Rb2CuAuI2Br4 (Fmmm)
functional: PET-OMat-S (machine-learned potential)
remark: doubtful: the cell and its end members may not have kept one structure
ΔE_mix vs. I4/mmm Rb2CuAuI6 and I4/mmm Rb2CuAuBr6: -3.728 meV/atom